First-principles data

Ag4Hg3Sn2Se9 in P1 by G0W0@r2SCAN → computed minimum direct gap minus fundamental gap from G0W0, excluding exciton binding 0.00 eV
Sc8As4Se3 in C2/m by DFT (r2SCAN) → E_f -1.58 eV atom⁻¹
ZnIn2Se4 in I-4 by DFT (r2SCAN) → B0 35 GPa
Ba2S3 in I41md by r2SCAN+rVV10 → rigidity modulus 18 GPa, Young's modulus 46 GPa
Ba4P2O in I4/mmm by derived from diffusion Monte Carlo on cohesion (with LDA's fixed nodes) and from the RPA on formation and cohesion (on r2SCAN's orbitals) → cohesive-energy deficit in the random-phase approximation (RPA) 0.08 eV atom⁻¹
BiMnO(AsO4) in P-1 by the RPA on the spins' coupling (on r2SCAN+U's orbitals) (remark: too small to rank the orders) → RPA energy difference ΔE = E(AFM) − E(FM) -2 meV per magnetic atom
SrCo4O8 in C2/m by spin-polarised G0W0@HSE06 (with r2SCAN+U's spin-orbit coupling added) → conduction band edge spin splitting (HSE06+G0W0 with SOC) 0.00 eV, SOC-corrected G₀W₀ bandgap (HSE06 starting point) 2.06 eV, separation between the CBM and the lowest empty d state in spin-orbit-corrected one-shot GW starting from HSE06 0.00 eV
thortveitite-type scandium pyrogermanate in C2/m by DFT (r2SCAN) → magnetic moment 0.00 Bohr magnetons per atom
BaZn(CO3)F2 in P63/m, (10-12) surface by DFT (r2SCAN) → surface energy σ 0.59 J/m2
CuMn2O6 in Pnnm by r2SCAN+U → B0 186 GPa
strontium zirconium selenide in Pnma, compare: mixture by PBEsol against the same mixture relaxed again → formation energy with respect to competing phases (PBEsol) 7 meV/atom
Ag2HgGeSe4 in I-42m by hybrid DFT (HSE06) → computed smallest direct band-gap energy Eg,dir 0.51 eV, computed band gap in the presence of spin-orbit coupling 0.42 eV
Ba2Ir5B4 in Fmmm by DFT (r2SCAN) → magnetic moment 0.00 Bohr magnetons per atom
SrPr2Si2S8 in Cc by derived from G0W0@HSE06 (remark: 4f levels left out) → G0W0 correction to the HSE06 band gap 0.98 eV
MnAl3 in I4/mmm, (112) surface by DFT (r2SCAN) → surface energy σ 0.91 J/m2
Mg3NF3(100) surface in Pm-3m by DFT (r2SCAN) → surface energy σ 0.90 J/m2
WMoO4 in P21/c by r2SCAN+U → magnetic moment 0.67 Bohr magnetons per atom
Na8As2Te in R-3m by DFT (r2SCAN) → mass per unit volume 2.61 g/cm³, decomposition energy ΔEd (compound minus competing phases) 12 meV/atom, energy of cohesion 2.21 eV atom⁻¹
TiSn2O4 in P42/mbc by r2SCAN+rVV10 → mass per unit volume 5.47 g/cm³, decomposition energy ΔEd (compound minus competing phases) 28 meV/atom, energy of cohesion 5.58 eV atom⁻¹
CrIn4(211) surface in Im-3m by DFT (r2SCAN) → surface energy σ 0.83 J/m2
θ-copper dialuminide in I4/mcm by DFT (r2SCAN) → magnetic moment 0.00 Bohr magnetons per atom
MnNi2 in I41/amd by r2SCAN with spin-orbit coupling in second variation → orbital magnetic moment of the most magnetic atom (r2SCAN) 0.007 Bohr magnetons
24R-silicon carbide by DFT (r2SCAN) → rigidity modulus 203 GPa, Young's modulus 469 GPa; vs experiment: SiC (phase not stated): shear modulus 168 GPa (298 K), Young's modulus 400 GPa (whisker)
Ta4NiGa in P4/mcc, (101) surface, no spin by DFT (r2SCAN) → surface energy σ 2.83 J/m2
Cd2ZnO3(101) surface in Imm2 by DFT (r2SCAN) → surface energy σ 1.17 J/m2
HfTa3C4 in Pm-3m by PBEsol+DMFT at 600 K with a fixed double counting, paramagnetic → DMFT spectral gap in the paramagnetic state 0.0 eV, DMFT mass enhancement 1.00, γ_DMFT per f.u. 5.6 mJ/(mol K²), DMFT instantaneous local magnetic moment 1.617 Bohr magnetons, long-time μ_loc (DMFT) 0.10 Bohr magnetons
Li9V5Si2O16 in P-1 by r2SCAN+U → max. atomic moment 1.51 Bohr magnetons, magnetization 0.00 T, min(E_non-FM) − EFM -47 meV per magnetic atom
Ti6BAs2 in P-62m by DFT (r2SCAN) → rigidity modulus 105 GPa, Young's modulus 257 GPa
Mo2Ni3Ge in P63/mmc by DFT (r2SCAN) → B0 248 GPa
Li3Sc(BO3)2 in P21/c by hybrid DFT (HSE06) → computed smallest direct band-gap energy Eg,dir 6.75 eV
CeAl2Si2 in P-3m1 by DFT (r2SCAN) → volume 21.2 Å3/atom
NaTl2InF6 in Fm-3m by hybrid DFT (HSE06) → computed smallest direct band-gap energy Eg,dir 5.49 eV